Computed values

formula, space group, system, theory, remark, result
gas-phase reaction AgCl(OH2) → AgCl + H2O, -, -, PBE0-D3(BJ), -, "r(Ag-O), leaving ligand, reactant geometry 2.218 Å; total WMBO to the leaving ligand 0.18; relaxed force constant of the breaking bond 75 N/m; q_Bader(LG), reactant (LG = leaving group) 0.08 e; vertical electronic dissociation energy (unrelaxed fragments) 78 kJ/mol"
amorphous In-Ga-Zn oxide (In:Ga:Zn = 1:1:4), -, "Zn atom (bonded to 4 O; to 5 O without the defect; 3.98 Å from the defect) at interstitial H (charge -1; as a hydroxyl; nearest metals In at 2.4 Å, Zn at 2.5 Å, In at 2.6 Å, Zn at 2.6 Å and Ga at 3.5 Å)", r2SCAN meta-GGA, "such values missed their lab check; a learned potential made the glass; it may ionize in a larger cell; metals trap two of the electrons, and in HSE06 such forms are almost never as stable as charge +1", ⁶⁷Zn C_Q -11.6 MHz; electric-field-gradient (EFG) asymmetry η 0.30
the reaction C2H5* → CH3CH* + H* on Al-terminated Al3Ta(110), -, -, r²SCAN+rVV10//rev-vdW-DF2, the same calculation in rev-vdW-DF2 missed its lab check, barrier height from the adsorbed reactant to the transition state 1.54 eV
aqueous cleavage of the Si-Si bond of SiH3-SiH3 (a cluster model of silicon) by water (helped by ethylenediamine), -, "1 M etchant, 3 more waters treated explicitly, associative channel", ωB97M-V/SMD//B3LYP-D4, this method missed its lab check, ΔG(isolated reactants → TS4 with 2 H transfers) at 25 °C 68.8 kJ/mol; G(product complex) − G(separated reactants) at 25 °C -58.6 kJ/mol
the reaction SiBr2Cl* → SiBr2* + Cl* on Si-terminated TaSi2(10-12), -, -, rev-vdW-DF2, -, length of the breaking Cl-Si bond in the transition state 2.65 Å; magnitude of the TS imaginary frequency with the slab atoms held fixed 30 cm^-1; net Bader charge of the adsorbate at the transition state -0.72 e; zero-point energy correction to the forward activation energy -0.01 eV
*Mo(NH2)Cl3 → *Mo(HCl)(NH)Cl2 on β-Mo2N(001) (Mo/N termination), -, -, harmonic transition-state theory on rev-vdW-DF2, this method missed its lab check on barriers, "base-10 logarithm of the forward reaction rate constant in s⁻¹ at 200 °C -13.9; base-10 logarithm of the forward reaction rate constant in s⁻¹ at 300 °C -9.0; base-10 logarithm of the forward reaction rate constant in s⁻¹ at 400 °C -5.5; log10 k_b(300 °C) in s⁻¹, backward reaction 8.8"
clean amorphous InGaZnO4 surface, -, "Si atom (in a molecule with no bond to the surface; bonded to 3 H and Si; one of 2 alike) of intact adsorbed Si2H6, 0.86 nm⁻² coverage", PBEsol ΔSCF on r²SCAN+rVV10 geometries, "its lab check passed, but had no case like this; one small patch, and a learned potential made the glass; at best metastable, as a reacted form is lower", "Si 2p3/2 core ionization energy (relative to the vacuum level of the surface with no adsorbate, calibrated using one experimental peak) 105.85 eV"
α-quartz silicon dioxide, P3221, "Cu–C complex (Cu_i–C_Si), charge +2, spin 1/2, about C1 symmetry, nucleus: O with 2 Si at 1.63 to 1.65 Å, 2.41 Å from the atom with the most spin", PBEsol on HSE06 geometries, -, ¹⁷O isotropic hyperfine coupling constant -16.1 MHz; ¹⁷O anisotropic HFCC A_aniso (A∥ = A_iso + 2A_aniso) -6.95 MHz; ¹⁷O quadrupolar coupling constant C_Q -4.36 MHz; local spin population from Voronoi analysis 0.040 electrons